DFT results

Neutral interstitial boron (B<sub>i</sub>) in Ta<sub>4</sub>CuTe<sub>4</sub>Se<sub>4</sub> (space group I-4m2) (26-site supercell) was studied in HSE06, where its electronic density of states near the Fermi level (within about 0.4 eV) equals 0.208 states/eV per atom. A neutral missing gold atom (v<sub>Au</sub>) in InAuCuBi intermetallic (space group P3m1) (36-site supercell) was studied in r2SCAN, where its electronic density of states near the Fermi level (within about 0.4 eV) equals 0.366 states/eV per atom. Within LDA, Ti<sub>3</sub>Cu<sub>2</sub>AgS<sub>8</sub> (titanium copper silver sulfide) (space group R-3m) is found to have an electronic density of states near the Fermi level (within about 0.4 eV) of 0.409 states/eV per atom and a mixing energy relative to Ti<sub>3</sub>Cu<sub>3</sub>S<sub>8</sub> and Ti<sub>3</sub>Ag<sub>3</sub>S<sub>8</sub> in the R-3m structure of -2.753 meV/atom. Ti<sub>3</sub>Ta<sub>4</sub>NbC<sub>4</sub> (titanium tantalum niobium carbide) (space group P3m1) was studied in r2SCAN, where its electronic density of states near the Fermi level (within about 0.4 eV) equals 0.598 states/eV per atom. BaNb<sub>7</sub>O<sub>9</sub> (barium niobium oxide) (space group P4/mmm) was studied in r2SCAN+SOC, where its electronic density of states near the Fermi level (within about 0.4 eV) equals 0.234 states/eV per atom. A neutral missing gallium atom (v<sub>Ga</sub>) (site 3 of 5) in Ba<sub>2</sub>CuGa<sub>7</sub> intermetallic (space group P4mm) (30-site supercell) was studied in WC, where its electronic density of states near the Fermi level (within about 0.4 eV) equals 0.407 states/eV per atom. Within BEEF-vdW, Co<sub>2</sub>Ni<sub>3</sub>PtSi<sub>6</sub> (cobalt nickel platinum silicide) (space group Pm) is found to have an electronic density of states near the Fermi level (within about 0.4 eV) of 0.291 states/eV per atom and a mixing energy relative to CoNi<sub>2</sub>Si<sub>3</sub> and CoPt<sub>2</sub>Si<sub>3</sub> in the P21/m structure of 11.39 meV/atom. Within HSE06+D3(BJ), a neutral Pt vacancy (site 4 of 4) in Pt4S3Te5 (space group P3m1) (36-atom cell) is found to have an electronic density of states near the Fermi level (within about 0.4 eV) of 0.287 states/eV per atom.